Simulation summary

Crystal & Symmetry & Case & Method & Remark & Result \\
\hline
Pb5S2Se3 & Immm & - & PET-OMat-S (machine-learned potential) & without LO-TO splitting & top optical phonon 182 cm⁻¹ \\
SrPtWO6 & P312 & (11-20) surface, 5.2 Å film & HSE06 & doubtful: a missing or small moment may come from starting with too little spin, or none & calculated smallest direct gap 1.556 eV \\
V$_{3}$Mo intermetallic & Cmcm & (110) surface, t$_{film}$ = 14.6 Å & HSE06 & - & density of states within about 0.2 eV of the Fermi level 0.902 states/eV per atom \\
MgLa$_{2}$Zn$_{4}$In$_{3}$ intermetallic & C222 & point defect Ag$_{In}$ (4-fold site), 1 of 9 replaced & PBEsol & - & density of states within about 0.4 eV of the Fermi level 0.474 states/eV per atom \\
Mn$_{3}$Rh intermetallic & Pm-3m & (111) surface, t$_{film}$ = 4.1 Å & PBEsol & - & surface energy 2.56 J/m² \\
Li6NCl3 & P-3m1 & S substituting for Cl (site 1 of 2), 1 in 12 & LDA & doubtful: the moment doesn't fit the electron count, so bands are partly filled on this k-mesh & calculated widest gap near the Fermi level 2.621 eV; calculated gap between filled and empty levels 0.000 eV \\
InAl4Sb5 & I-4m2 & (100) surface, 4.4 Å film & PBEsol & - & electron affinity 3.96 eV \\
hafnium titanium nitride Hf$_{4}$TiN$_{5}$ & I4/m & (100) surface, t$_{film}$ = 10.6 Å & HSE06 & doubtful: it includes the strain energy of another functional's geometry & surface energy 2.07 J/m² \\
Ag$_{5}$Al intermetallic & P4/mmm & neutral point defect V$_{Ag}$ (site 2 of 3), 24-atom supercell & AM05 & - & density of states within about 0.4 eV of the Fermi level 0.299 states/eV per atom \\
lanthanum gallium oxide La$_{3}$GaO & P4/mmm & - & LDA & - & density of states within about 0.4 eV of the Fermi level 0.857 states/eV per atom \\
Nb$_{3}$V$_{2}$CN$_{4}$ & P3m1 & point defect Bi$_{Nb}$ (site 1 of 3), 1 of 12 replaced & HSE06 & - & substitution energy 7.95 eV \\
HfZr2Cu & P4/mmm & - & r2SCAN & - & volume 20.0 Å³ per atom \\